First-principles data

crystal  space group  method  result
cubic Heusler LuPt₂In  -  PBEsol  theoretical bandgap energy 0.00 eV
PtCuBe₂  Fm3̄m, cubic  PBEsol  crystallographic density Dx 10.99 g/cm3; density of states at the Fermi level 0.30 per eV per atom